Calculated properties

Calculations on the point defect Mo(Si) in 4H-silicon carbide (on the quasi-cubic site of Si, net spin 2 μB at charge 0 and 3 μB at charge -1) with HISS + one-dimensional multiphonon theory with HSE06 coupling (remark: the spin is unsure; depends on where the coupling is taken; such values missed their lab check badly, and real capture can be far faster) yield a σn (direct multiphonon, 300 K, q = 0) of 5.9e-15 cm².

With CCSD(T)//ωB97X-D3(BJ), we obtain for the dissociation of gaseous IrI(CO) into IrI and CO (remark: not checked against measurements; a ground state's spin is unsure) a bond dissociation energy D_0 of 2.32 eV.

Calculations on the reaction 3 Ni(acac)2(g) + AlCl3(g) + 9/2 H2(g) → Ni3Al(s) + 6 CH3CCC(CH3)O(g) + 3 HCl(g) + 6 H2O(g) (acac: acetylacetonate) with optB88-vdW//rev-vdW-DF2 (remark: this method missed its lab check, putting depositions too far uphill) yield a ΔEel for the reaction of 13.20 eV, a ΔrG at 200 °C, pi = 1 bar for every gas of 6.33 eV, a ΔrG at 300 °C, pi = 1 bar for every gas of 4.91 eV and a ΔrG at 400 °C, pi = 1 bar for every gas of 3.51 eV.

With HSE06-D3//r2SCAN+rVV10, we obtain for HfCl₄ on amorphous Al₂O₃ (7.2 F per nm²) (coverage 0.90 per nm², intact) (remark: not checked against measurements; one small patch, and a learned potential made the glass; the surface is metastable, as it has a lower form; at best metastable, as a reacted form is lower in r2SCAN+rVV10) an adsorption energy, defined as E(adsorbate/surface) − E(surface) − E(free adsorbate) of -1.65 eV.

With PBEsol + Boltzmann transport with a constant mean free path, we obtain for rock-salt YSb (Fm-3m) (r2SCAN structure) (remark: not checked against measurements; without dispersion, so weakly bound layers or chains may lie too far apart) a three-axis-averaged transverse orbital Δρ/ρ(0) at Bℓ = 100 T nm (ℓ the mean free path) of 1.4 %, a three-axis-averaged transverse orbital Δρ/ρ(0) at Bℓ = 1000 T nm (ℓ the mean free path) of 78 %, a longitudinal orbital MR (three-axis average, field × mean free path = 100 T nm) of 0.11 % and a longitudinal orbital MR (three-axis average, field × mean free path = 1000 T nm) of 2.0 %.

Calculations on a Ga atom (neighbours O at 1.78, 1.82 and 1.84 Å; nearest metal Ga at 2.62 Å; 5.09 Å from the defect) at an O vacancy (charge +1; the missing O was bonded to 1 Ga and 3 Zn; nearest metals Zn at 2.1 Å, Zn at 2.2 Å, Zn at 2.5 Å, Ga at 2.5 Å and Ga at 3.1 Å) in amorphous In-Ga-Zn oxide (In:Ga:Zn = 1:3:6) with LAK on r2SCAN geometries (remark: a learned potential made the glass; this form is never the stable one in HSE06) yield a s-projected atomic spin population (PAW sphere) of 0.038 electrons, a p component of the local spin magnetization in the PAW sphere of 0.086 electrons and a d-orbital spin population in the atom's PAW sphere of 0.022 electrons.

Calculations on bis(dimethylamino)dimethylsilane adsorbed on β-Si₃N₄(0001) with surface group densities of 6.0 nm⁻² (OH) and 6.0 nm⁻² (NH) (1.50 nm² cell) with r2SCAN+rVV10 (remark: the slab has a lower form) yield a Δμz of the cell on adsorption, with z along the outward normal and positive meaning positive end outward of 0.75 e Å, an adsorption-energy ZPE correction of 0.02 eV and a harmonic adsorption entropy at 250 °C and 1 bar of -194 J/(mol K).

With B2GP-PLYP-D3(BJ)//ωB97X-D3(BJ), we obtain for the gas-phase dissociative electron attachment e⁻ + SnMeI3 → SnI3⁻ + CH3 (remark: not checked against measurements) a reaction threshold energy from thermochemistry at 0 K of -1.33 eV.

With ωB97M-V//r2SCAN+rVV10, we obtain for InMe3 adsorbed on hydroxylated monoclinic HfO2(-111), with 2.3 terminal OH and 2.3 bridging OH per nm² (coverage 0.76 per nm², intact) (remark: not checked against measurements) an adsorption energy, defined as E(adsorbate/surface) − E(surface) − E(free adsorbate) of -1.43 eV.

Calculations on the reaction Co(Me-amd)* + H* → Co* + HMe-amd* on Si-terminated CoSi2(111) (HMe-amd: N,N'-dimethylacetamidine, Me-amd: N,N'-dimethylacetamidinate) with harmonic transition-state theory on r2SCAN+rVV10//rev-vdW-DF2 (remark: the same calculation in rev-vdW-DF2 missed its lab check on barriers; only an estimate, as no saddle converged) yield a log10 of the forward rate constant in s⁻¹ at 200 °C, per site at unit coverages of 1.2, a log10 of the forward rate constant in s⁻¹ at 300 °C, per site at unit coverages of 3.2, a log10 of the forward rate constant in s⁻¹ at 400 °C, per site at unit coverages of 4.7 and a log10 of the reverse reaction rate per site in s⁻¹ at unit coverages and 300 °C of 8.2.

With r2SCAN on r2SCAN+rVV10 geometries, we obtain for one Ne atom in hydrogenated amorphous silicon carbide (a-SiC:H, 42 at.% H, Si₄₀C₄₄H₆₀ cell) (at one cell's lowest site, centred 2.13 Å from the nearest atom of the undisturbed glass, closest contact Ne to H 2.15 Å) (remark: not checked against measurements; the glass is a bond-switching model) a dissolution energy (referenced to the free gas, negative if favorable) of 0.07 eV.

Calculations on an O atom (bonded to 1 In and 3 Zn at 1.96 to 2.17 Å) in amorphous oxide with a metal composition of In:Ga:Zn = 5:1:6 (defect-free, quenched sample 2) with HSE06 on r2SCAN geometries (remark: such values missed their lab check; a learned potential made the glass) yield a ¹⁷O C_Q of -1.21 MHz.

With scalar-relativistic LDA, we obtain for the aluminum–sulfur neutral-atom pair in isolation (lowest electronic state found, relative to the separate atoms) (remark: not checked against measurements) an interaction energy at a separation of 1.5 Å of 1.775 eV, an interaction energy at a separation of 1.6 Å of -1.304 eV and an interaction energy at a separation of 1.8 Å of -4.335 eV.

Calculations on Mo→Al substitution (Mo in place of Al) at the Σ3 (112)[11̄0] symmetric tilt GB in CsCl-structure RhAl (one solute atom per 0.87 nm²) with RPBE (remark: not checked against measurements) yield a change in Griffith work of interfacial separation per solute atom (Rice-Wang, negative if embrittling), solute at the energetically preferred site on either fracture surface of -0.49 eV.

With rev-vdW-DF2, we obtain for the elementary step Rh(CH₂CHCCH₂)* + * → Rh* + CH₂CHCCH₂* on Rh(111) (remark: this method missed its lab check; the saddle has no imaginary mode on a rigid slab) an Ea from the adsorbed reactant of 0.34 eV.

Calculations on the 24 Ga atoms in a-InGaZnO₄ at a low density of 5.53 g/cm³ (defect-free, quenched sample 8) with HSE06 on r2SCAN geometries (remark: such values missed their lab check; a learned potential made the glass) yield an all-site mean magnitude of C_Q (eQV_zz/h) for ⁷¹Ga of 16.8 MHz, an average absolute nuclear quadrupole coupling constant (C_Q) of ⁷¹Ga for the 20 sites with 4-fold oxygen coordination of 16.6 MHz and an average absolute nuclear quadrupole coupling constant (C_Q) of ⁷¹Ga for the 4 sites with 5-fold oxygen coordination of 17.7 MHz.

Calculations on the vacancy-mediated Mo self-diffusion jump in molybdenum disilicide (MoSi₂) (I4/mmm, tetragonal) (3.2 Å jump with fractional vector 0, -1, 0) with LAK + a wind-force scattering model (remark: the same calculation in r2SCAN missed its lab check; the scattering model may not suit this case; may be far off, as the crystal has few carriers; its sign is often wrong in transition metals) yield an electron-wind coefficient K = Z*_wind ρ for current along the jump (negative for a push along the electron flow) of -3029 micro-ohm cm.

Calculations on Au on Si's site in diamond cubic Si (Fd-3m) (charge -1, atom: Si with 3 Si at 2.31 to 2.35 Å and 1 Au at 2.38 Å, 2.4 Å from the defect) with r2SCAN ΔSCF (remark: such values missed their lab check; the ground state's spin is unsure; one k-point can split like atoms by about 0.3 eV; the frozen core may make Si's shifts 10 to 20% too large) yield a Si 2p binding energy shift with respect to the pristine bulk of -0.81 eV, an initial-state Si 2p binding-energy shift with respect to the pristine crystal of -0.66 eV and a final-state contribution to the Si 2p core-level shift relative to the perfect crystal of -0.15 eV.

With PBEsol on rescaled r2SCAN geometries, we obtain for a free-standing (111) nanofilm (thickness 1.72 nm) of zirconium nitride (ZrN) (Fm3̄m, cubic) (13 atomic layers, both faces Zr-terminated, 300 K, current along [10-1]) (remark: not checked against measurements; functionals differ widely on its moments; another spin state competes) a ballistic conductance per unit width for a Fermi level shift of -0.2 eV of 15.9 G₀/nm, a ballistic conductance per unit width for a Fermi level shift of -0.1 eV of 16.7 G₀/nm, a ballistic conductance per unit width for a Fermi level shift of +0.1 eV of 17.8 G₀/nm and a ballistic conductance per unit width for a Fermi level shift of +0.2 eV of 16.6 G₀/nm.

With a mean-field microkinetic model on optB88-vdW//rev-vdW-DF2 (worse than guessing on published processes), we obtain for thermal ALD of Mo on Mo(110) from Mo(PhMe)2, then O2, then CH3OH (doses: 10 Pa for 2 s then 100 Pa for 10 s then 100 Pa for 10 s, with 5 s purges) (remark: this model missed its lab check; the model has no sink for the precursor's carbon, so any that stays limits growth; saturation is unsure, as dense layers rebuild the surface; near this end, the lack of growth may be false, as a ligand can't leave in the model) a T_min of the ALD window (scan range 50–400 °C) of 175 °C.

With r2SCAN + T-matrix and Boltzmann transport, we obtain for the point defect La(C) in cubic diamond (carbon) (charge -1, no free-carrier scattering) (remark: this method missed its lab check on dopants that give free carriers; rough, as it's largely extrapolated to long waves) a lattice thermal conductivity κL (300 K, 1e21 defects/cm³) of 77.4 W m-1 K-1.

With DFT-PBEsol, we obtain for a single Al vacancy at the Al-terminated C2/m-Al₈Mo₃(100) surface (ideal cut, lowest-energy termination, cell with β = 101°) (remark: the same calculation in r2SCAN missed its lab check on pure metals' adatoms) a migration barrier parallel to [01̄0] of 0.74 eV, a diffusion activation energy parallel to [01̄0], including the defect formation energy, for the stoichiometric crystal at 300 °C of 1.48 eV, an Em⊥, migration barrier perpendicular to the [01̄0] direction of 1.77 eV and an activation energy for diffusion perpendicular to [01̄0] (formation + migration), stoichiometric crystal at 300 °C of 2.51 eV.

Calculations on splitting of chemisorbed SiHF₃ into adsorbed SiF₃ and a hydrogen adatom on Si-terminated WSi₂(112) with the tetragonal structure with optB88-vdW//rev-vdW-DF2 (remark: not checked against measurements) yield a surface reaction energy ΔE, each adsorbate in its own cell of -1.07 eV.

Calculations on a Ga atom (neighbours O at 1.83, 1.87 and 1.89 Å; H at 1.60 Å; nearest metal Ga at 3.14 Å; 1.6 Å from the defect) at interstitial H (charge -1; as H on metal; nearest metals Ga at 1.6 Å, In at 2.1 Å, Ga at 2.9 Å, Ga at 3.3 Å and Ga at 3.7 Å) in amorphous oxide with a metal composition of In:Ga:Zn = 2:1:1 with DFT (r2SCAN) (remark: such values missed their lab check; a learned potential made the glass; usually not the lowest form at this charge; includes a lasting rearrangement of the glass) yield a gallium-71 quadrupolar coupling C_Q of -14.3 MHz and an EFG tensor asymmetry of 0.13.